Computed values

1. oxygen vacancy (V_O) close to the interface between amorphous HfO2 and amorphous Al2O3, 5.5 Å from interface 1 in a-HfO2, coordinated by 3 Hf: TASK (remark: one site in one model; not converged with the cell's size; a lower structure may be missing; the same calculation in HSE06 missed its lab check) (+2/0) charge transition level above the VBM of amorphous HfO2 4.00 eV
2. oxygen vacancy (V_O) close to the interface between amorphous HfO2 and amorphous SiO2, distance from interface 1 into the amorphous SiO2: 0.8 Å: r2SCAN meta-GGA (remark: one site in one model; one charge is only metastable; the same calculation in HSE06 missed its lab check) (0/-1) charge transition level above the VBM of amorphous HfO2 5.66 eV